First-principles data

wurtzite GaN [P63mc], P on N's site next to interstitial N, charge +1, C1 symmetry; r²SCAN; mean distance from P to 2 N neighbours (for the defect's P) 1.763 Å; mean distance from N to 3 Ga neighbours (for the defect's N) 1.910 Å; net spin moment 0 μB